Computed values

Calculations on a 2D slab of Mo3W2S9Se with HSE yield a cell parameter a of 3.167 Å, a cell length b of 27.42 Å and a vertical height h between the lowest and highest atoms of 3.320 Å.
With DFT-LDA, we obtain for rhombohedral Sn2Si5C6Ge [R3m, #160] a density of electronic states g(E) within roughly 0.4 eV on either side of the Fermi level of 0.093 states/eV per atom.
With r²SCAN, we obtain for Te substituting for In in zinc-blende indium phosphide [F-43m, #216] (1/16 substitution) a cell parameter a of 5.942 Å, an average of the 4 shortest interatomic distances from the doping site of 2.744 Å and a lattice volume change on a per-atom basis of 1.820 %.
Calculations on tetragonal Cu2CeSi2 (100) [I4/mmm, #139] (film 6.0 angstroms in thickness) with PET-OMat-S (machine-learned potential) yield a γ_surf of 1.48 J/m2.
Calculations on tetragonal Hf2N2O [I4/mmm, #139] with DD-PBE0 yield a calculated widest DOS gap near the Fermi level EF of 3.229 eV and a calculated HOMO-LUMO gap of 3.229 eV.
Calculations on Li substituting for Ga in V6IrGa [Pm-3] (1 in 4) with rMS-RPBEl yield a density of electronic states g(E) within roughly 0.4 eV on either side of the Fermi level of 0.900 states/eV per atom.
With HSE, we obtain for orthorhombic MoScB2 (010) [Amm2, #38] (film 9.7 angstroms in thickness) a calculated VBM–CBM gap of 0.00 eV.
With GFN1-xTB (tight binding), we obtain for orthorhombic CSi3 [Cmme, #67] an average volume per atom of 17.5 Å^3/atom.
Calculations on trigonal La2SiBr2 [P-3m1, #164] with DFT-LDA yield a calculated widest DOS gap near the Fermi level EF of 0.215 eV and a calculated HOMO-LUMO gap of 0.215 eV.
Calculations on rhombohedral Au3Na2KP2 [R-3m, #166] with OFR2 yield a harmonic mean of the directional hole effective masses of 0.170 mₑ.
With r²SCAN, we obtain for trigonal CoRaTeO6 [P312, #149] a cell parameter a of 5.071 Å and a cell length c of 6.019 Å.
With r2SCAN+rVV10, we obtain for As substituting for Bi (site 1 of 3) in orthorhombic Bi4Zr3Hf [Pmmn, #59] (1/16 substitution) a density of electronic states g(E) within roughly 0.4 eV on either side of the Fermi level of 0.535 states/eV per atom.
With DFT-LDA, we obtain for a neutral In vacancy in orthorhombic Al2InY5 [Fmmm, #69] (supercell size: 32 atoms) a density of electronic states g(E) within roughly 0.4 eV on either side of the Fermi level of 1.270 states/eV per atom.
Calculations on a neutral Nb vacancy in trigonal RuMo2NbN4 [P3m1, #156] (supercell size: 32 atoms) with r²SCAN yield an average outward displacement of the defect's nearest neighbors of 0.058 Å and a largest displacement of a host atom of 0.162 Å.
With r²SCAN, we obtain for a 2D slab of monoclinic Pb5S2I6 [C2/m, #12] (3 layers thick) a CBM depth below vacuum of 3.89 eV.
Calculations on face-centered cubic gold (0001) (film 9.8 angstroms in thickness) with PET-OMat-S (machine-learned potential) yield a γ_surf of 0.64 J/m2. Experiment gives Au (fcc, Fm-3m) a mean surface energy of 1.4 J/m² (solid surface tension).